First-principles data

At the LDA level, NaLa₂TlSe₂S₂ in P2/m shows a computed band gap of 1.26 eV. According to MVS, TiNbMnRu(110) surface in P4mm (film thickness 19.3 Å) has a computed band gap of 0.00 eV. At the HISS level, ScCuOS in R-3m shows a computed band gap of 2.84 eV. At the HSE06 level, Pb₂Ca₂SbBiS in I4mm shows a computed band gap of 1.01 eV. At the PBEsol+DMFT level, a sheet of MnNb2S6 in C2/m (1 layer) (remark: not the ground state) shows a computed band gap of 0.00 eV. At the PBEsol level, AgAuS₂(010) surface in C2/m (film thickness 5.4 Å) shows a computed band gap of 0.00 eV. According to PBEsol, Sc₂Cu₂Zn₃ in C2/m has a computed band gap of 0.00 eV. According to HSE06, a film with its surfaces parallel to the (010) planes of ZrTaC₂ (approximately 9 Å thick, with Mo on the outermost Ta sites) has a computed band gap of 0.00 eV. According to HSEsol, La3Ag4Sn2Ge2 in C2/m has a computed band gap of 0.00 eV. According to HISS, α-strontium uranate(112̄0) surface (film thickness 7.8 Å) has a computed band gap of 4.36 eV. According to HSE06, Cs2K2NiO4 in Cm has a computed band gap of 1.51 eV. According to HSE06, ZrCoNiSn(110) surface in F4̄3m (film thickness 11.0 Å) has a computed band gap of 0.00 eV. According to r2SCAN, Pd₂Se₃(010) surface in Pbcn (film thickness 13.0 Å) has a computed band gap of 0.00 eV. According to HSE06, an ultrathin sheet of Pt₂SSe₂Te in P2₁ (thickness of 2 layers) has a computed band gap of 1.89 eV. At the optB86b-vdW level, Sn₄CdHgSe₂Te₄ in C2 shows a computed band gap of 0.00 eV. According to HSE06, CoAgAl₂(100) surface in I4̄m2 (film thickness 11.0 Å) has a computed band gap of 0.00 eV.